First-principles data

MgLi₆ (No. 148) was studied in r2SCAN+rVV10, where its bulk modulus B0 equals 16 GPa.